{"compound": "CaHg2", "space_group": "Imma", "method": "SG4", "ΔE_f [eV atom⁻¹]": -0.52, "measured": "CaHg2 (phase not stated): formation enthalpy = -169 kJ/mol (298 K, Knudsen effusion mass spectrometry)"}